First-principles data

Task: estimate the DFT-PBEsol result for the (110) surface of SrPtIn4 [Cmcm] (4.4 Å film).
Answer: electronic DOS in a window of about ±0.2 eV centered on the Fermi energy 0.698 states/eV per atom

Q: What does DFT (LDA) give for the (100) NpFe₂Ge₂ surface [I4/mmm, #139] (4.0-Å-thick slab)?
A: The electronic DOS in a window of about ±0.2 eV centered on the Fermi energy is 1.534 states/eV per atom, the spin polarization near the Fermi level is 65.82 % and the largest on-site spin moment is 1.718 Bohr magnetons.

Task: estimate the DFT-r2SCAN result for a (001)-cut slab of Y₆Ru₅Ag (thickness ≈ 7 Å, indexed as {110} in the underlying cubic cell).
Answer: electronic DOS in a window of about ±0.2 eV centered on the Fermi energy 1.048 states/eV per atom

Task: estimate the DFT-PBEsol result for BaIr [P63/mmc].
Answer: electronic DOS in a window of about ±0.2 eV centered on the Fermi energy 0.494 states/eV per atom and average band velocity magnitude at EF 6.260 10⁵ m/s